First-principles data

Task: estimate the HSE06 result for NiCuMo2 [Pmm2, No. 25].
Answer: lowest zone-centre optic mode frequency (negative when imaginary) -64.91 cm-1

Task: estimate the HSE06 result for LiSi2As3 [Imm2, No. 44].
Answer: Debye temperature from elastic constants 351.5 K

Task: estimate the optPBE-vdW result for Nb3SnS8 [P-3m1].
Answer: theoretical energy gap 0.00 eV

Q: What does PET-OMAD-S (machine-learned potential) give for LuScIn4S8 [C2/m] (-2% biaxial strain in the (010) plane) (remark: without LO-TO splitting)?
A: The highest phonon wavenumber at q = 0 (without LO–TO splitting) is 297 cm-1.

Task: estimate the PBEsol result for MoV [P4/mmm, No. 123] (superlattice with 3/3 periodicity).
Answer: N(E) within ~0.4 eV of E_F 0.878 states/eV per atom, G_VRH 77.00 GPa, E_VRH 208.5 GPa, polarization-averaged intraband plasma energy 6.745 eV, bare in-plane plasma frequency ω_p,ab 7.270 eV and ħω_p,c 5.549 eV

Task: estimate the LDA result for Hf4InAl [P-6m2].
Answer: N(E) within ~0.2 eV of E_F 0.954 states/eV per atom

Q: What does HSE06 give for HfTi4Mn [C2/m] (-2.4% biaxial strain in the (001) plane)?
A: The theoretical energy gap is 0.00 eV.

Q: What does HISS give for Nb7Ge [Pm-3, No. 200] (remark: without LO-TO splitting)?
A: The highest phonon wavenumber at q = 0 (without LO–TO splitting) is 292 cm-1.

Q: What does PBEsol give for Cd4MgS2Se3 [Imm2, No. 44] (remark: without LO-TO splitting)?
A: The highest phonon wavenumber at q = 0 (without LO–TO splitting) is 327 cm-1.

Q: What does optB88-vdW give for PbSn4SeTe4 [Cm, No. 8] (remark: doubtful: it includes the strain energy of another functional's geometry)?
A: The heat of formation is -0.37 eV atom⁻¹.

Task: estimate the PBEsol result for MgIn2SnO6 [R3] (+1% uniaxial strain along [1-100], other dimensions held) (remark: without LO-TO splitting).
Answer: highest phonon wavenumber at q = 0 (without LO–TO splitting) 602 cm-1

Q: What does r2SCAN give for ZnHg3STe3 [R3m, No. 160] (ε_biax = +2.4% in the (11-20) plane, all other strains zero)?
A: The strain energy per atom is 10.44 meV atom⁻¹ and the mean in-plane stress (negative in compression) is 2.123 GPa.

Task: estimate the r2SCAN result for reidite (ZrSiO4) [I41/a] (at 15 GPa).
Answer: lowest zone-centre optic mode frequency (negative when imaginary) 214.8 cm-1, relative permittivity ε_r (electronic contribution, averaged over directions) 4.190, long-wavelength refractive index n_∞ averaged over polarisation directions 2.047 and birefringence Δn (n_e − n_o) -0.002
As measured, ZrSiO4 (zircon, I41/amd) at ambient pressure has an electronic permittivity of 3.84 (at optical frequencies, approximate), a refractive index of 1.95 (at 589 nm) and a size of the birefringence of 0.059 (at 589 nm, high type).

Task: estimate the r2SCAN result for Zn4AgInLa6 [I4/mmm, No. 139] (in the Y6InAgZn4 lattice).
Answer: N(E) within ~0.4 eV of E_F 0.803 states/eV per atom

Task: estimate the PBEsol+SOC result for Al2GaP3 [I-4m2, No. 119] (under uniaxial strain of -1.2% in the [001] direction).
Answer: theoretical smallest direct gap 1.621 eV

Q: What does r2SCAN give for ZnCd4Se2Te3 [R3m, No. 160] (in the Hg4ZnSe2Te3 lattice) (remark: without LO-TO splitting)?
A: The highest phonon wavenumber at q = 0 (without LO–TO splitting) is 193 cm-1.